SevenNet-0 (machine-learned potential) predicts that Ga2Al3O8 (C2/m) (under biaxial strain of +1% in the (010) plane) has a total energy per atom referenced to zero strain of 1.889 meV atom⁻¹ and a mean in-plane stress σ∥ (positive = tensile) of 2.968 GPa.
PET-MAD-S 1.6 (machine-learned potential) predicts that Na2LiRhH6 (P-3m1) (-1.6% biaxial strain in the (0001) plane) has a total energy per atom referenced to zero strain of 1.200 meV atom⁻¹ and a mean in-plane stress σ∥ (positive = tensile) of -1.111 GPa.
MACE-MPA-0 (machine-learned potential) predicts that SiCN2 (Pmn21) (+2% biaxial strain in the (001) plane) has a total energy per atom referenced to zero strain of 9.319 meV atom⁻¹ and a mean in-plane stress σ∥ (positive = tensile) of 7.813 GPa.
r2SCAN meta-GGA gives AlBNP (Pmc2_1) (under biaxial strain of +1.5% in the (100) plane) a total energy per atom referenced to zero strain of 5.907 meV atom⁻¹ and a mean in-plane stress σ∥ (positive = tensile) of 5.524 GPa.
PET-MAD-S 1.6 (machine-learned potential) predicts that scheelite SrWO4 (I41/a) (-0.8% uniaxial strain along [110]) has a total energy per atom referenced to zero strain of 0.306 meV atom⁻¹ and a uniaxial tensile stress (negative in compression) of -0.833 GPa.
MACE-MPA-0 (machine-learned potential) gives Ca2InSbO6 (C2/m) (-1.6% biaxial strain in the (100) plane) a total energy per atom referenced to zero strain of 5.807 meV atom⁻¹ and a mean in-plane stress σ∥ (positive = tensile) of -4.493 GPa.
PET-MAD-S 1.6 (machine-learned potential) predicts that o-HfO2 (Pca2_1) (-3% strain along [010], no Poisson relaxation) has a total energy per atom referenced to zero strain of 13.35 meV atom⁻¹ and a uniaxial tensile stress (negative in compression) of -12.79 GPa.
CHGNet 0.3.0 (machine-learned potential) gives K2CoF2Br2 (C2/m) (-1% biaxial strain in the (001) plane) a total energy per atom referenced to zero strain of 0.434 meV atom⁻¹ and a mean in-plane stress σ∥ (positive = tensile) of -0.292 GPa.
r2SCAN meta-GGA predicts that PtCoO2 (R-3m) (+1.2% biaxial strain in the (0001) plane) has a total energy per atom referenced to zero strain of 4.360 meV atom⁻¹ and a mean in-plane stress σ∥ (positive = tensile) of 5.546 GPa.
r2SCAN meta-GGA gives Mg3Nb2O8 (C2/m) (-4.5% strain along [001], no Poisson relaxation) a total energy per atom referenced to zero strain of 14.74 meV atom⁻¹ and a uniaxial tensile stress (negative in compression) of -9.110 GPa.
DFT-LDA gives chalcopyrite MgGeP2 (under biaxial strain of +1% in the (100) plane) a total energy per atom referenced to zero strain of 1.249 meV atom⁻¹ and a mean in-plane stress σ∥ (positive = tensile) of 0.947 GPa.
EAM (force field) predicts that Ti3Au (P4/mmm) (under biaxial strain of -1% in the (001) plane) (remark: doubtful: it relaxed to a cell whose proportions differ from the given one's by over 8%) has a total energy per atom referenced to zero strain of 0.703 meV atom⁻¹ and a mean in-plane stress σ∥ (positive = tensile) of -0.818 GPa.
r2SCAN meta-GGA predicts that Be2PN3 (Cmc21) (+1.5% uniaxial strain along [001], other dimensions held) has a total energy per atom referenced to zero strain of 3.134 meV atom⁻¹ and a uniaxial tensile stress (negative in compression) of 8.456 GPa.
DFT (PBEsol) predicts that TlInZnSiTe4 (I222) (+0.5% uniaxial strain along [100]) has a total energy per atom referenced to zero strain of 0.123 meV atom⁻¹ and a uniaxial tensile stress (negative in compression) of 0.276 GPa.
PET-MAD-S 1.6 (machine-learned potential) gives PbGe3Si (Imm2) (-3% [010] uniaxial strain) a total energy per atom referenced to zero strain of 5.993 meV atom⁻¹ and a uniaxial tensile stress (negative in compression) of -2.494 GPa.
r2SCAN meta-GGA predicts that wolframite-type MgWO4 (P2/c) (+3.38% shear, axes [100] and [010]) has a total energy per atom referenced to zero strain of 1.730 meV atom⁻¹ and a tangential stress of 1.526 GPa.
vdW-DF-cx predicts that Al2BP3 (P3m1) (under biaxial strain of -1.5% in the (0001) plane) has a total energy per atom referenced to zero strain of 4.980 meV atom⁻¹ and a mean in-plane stress σ∥ (positive = tensile) of -3.053 GPa.
DFT (PBEsol) gives Ba3P2O2Se6 (P-3m1) (+0.75% biaxial strain in the (0001) plane) a total energy per atom referenced to zero strain of 0.480 meV atom⁻¹ and a mean in-plane stress σ∥ (positive = tensile) of 0.376 GPa.
r2SCAN meta-GGA predicts that Cs2KNaOI2 (Immm) (under biaxial strain of +1.2% in the (001) plane) has a total energy per atom referenced to zero strain of 1.378 meV atom⁻¹ and a mean in-plane stress σ∥ (positive = tensile) of 0.469 GPa.
DFT (PBEsol) gives beta-cristobalite SiO2 (I-42d) (+2.4% shear, axes [110] and [001]) a total energy per atom referenced to zero strain of 0.617 meV atom⁻¹ and a tangential stress of 0.554 GPa.
vdW-DF2 gives GaTaO4 (Cmmm) (+2% [010] uniaxial strain) a total energy per atom referenced to zero strain of 2.394 meV atom⁻¹ and a uniaxial tensile stress (negative in compression) of 3.366 GPa.
r²SCAN+D3(BJ) predicts that Li2H4O2BrI (Pmm2) (-1% [001] uniaxial strain) has a total energy per atom referenced to zero strain of 0.156 meV atom⁻¹ and a uniaxial tensile stress (negative in compression) of -0.358 GPa.
DFT (PBEsol) gives InGa6P5As2 (R3m) (-1.5% [11-20] uniaxial strain) a total energy per atom referenced to zero strain of 1.857 meV atom⁻¹ and a uniaxial tensile stress (negative in compression) of -1.857 GPa.
rigid-ion Morse (force field) gives Ba3NiO4 (R-3c) (-2.4% [11-20] uniaxial strain) a total energy per atom referenced to zero strain of 3.243 meV atom⁻¹ and a uniaxial tensile stress (negative in compression) of -2.356 GPa.